DFT results

GGA-PBEsol predicts that titanium orthosilicate (space group Cmmm) (-1.5% biaxial strain in the (010) plane) has an E_strain of 10.81 meV/atom and an average in-plane stress (σxx + σyy)/2 (tensile > 0) of -12.52 GPa.
SevenNet-l3i5 (machine-learned potential) gives Sr3HfTi2O9 (strontium hafnium titanium oxide) (space group P4/mmm) (+1% biaxial strain in the (001) plane) an E_strain of 2.842 meV/atom and an average in-plane stress (σxx + σyy)/2 (tensile > 0) of 3.448 GPa.
GGA-PBEsol predicts that Al3PAs2 (space group I-4m2) (+1.5% uniaxial strain along [100]) has an E_strain of 1.632 meV/atom and a stress along the uniaxial loading direction (positive for tension) of 1.600 GPa.
LDA gives a 2D form of WMoS4 (tungsten molybdenum sulfide) (+1.5% biaxial strain in its plane) an E_strain of 6.773 meV/atom and an avg. in-plane σ2D (tension > 0) of 2.615 N/m.
MACE-MPA-0 (machine-learned potential) predicts that Cu2CN2 (space group I4/mmm) (-0.75% biaxial strain in the (100) plane) has an E_strain of -16.74 meV/atom and an average in-plane stress (σxx + σyy)/2 (tensile > 0) of 0.397 GPa.
PET-OMat-S (machine-learned potential) predicts that Mn2ZrTiO6 (manganese zirconium titanium oxide) (space group R3) (+0.5% uniaxial strain along [1-100]) has an E_strain of 0.179 meV/atom and a stress along the uniaxial loading direction (positive for tension) of 0.921 GPa.
LDA predicts that Sc4InN5 (scandium indium nitride) (space group Immm) (-0.8% biaxial strain in the (010) plane) has an E_strain of 2.109 meV/atom and an average in-plane stress (σxx + σyy)/2 (tensile > 0) of -3.855 GPa.
PET-OMat-S (machine-learned potential) predicts that HfZrGeN (space group R3m) (+3% uniaxial strain along [0001]) has an E_strain of 4.619 meV/atom and a stress along the uniaxial loading direction (positive for tension) of 2.918 GPa.
PET-OMat-S (machine-learned potential) gives PtVGeSi (space group Pm) (+1.5% biaxial strain in the (001) plane) an E_strain of 3.983 meV/atom and an average in-plane stress (σxx + σyy)/2 (tensile > 0) of 2.667 GPa.
PET-OMat-S (machine-learned potential) gives Mo2CoS4 (space group C2/m) (-1% biaxial strain in the (010) plane) an E_strain of 2.156 meV/atom and an average in-plane stress (σxx + σyy)/2 (tensile > 0) of -2.283 GPa.
MACE-MPA-0 (machine-learned potential) gives Ni2In-type NiMnGe (-1.5% uniaxial strain along [1-100]) an E_strain of 1.792 meV/atom and a stress along the uniaxial loading direction (positive for tension) of -2.999 GPa.
MACE-MPA-0 (machine-learned potential) predicts that Hf2Ti2VN5 (hafnium titanium vanadium nitride) (space group C2/m) (+1% biaxial strain in the (001) plane) has an E_strain of 3.002 meV/atom and an average in-plane stress (σxx + σyy)/2 (tensile > 0) of 4.542 GPa.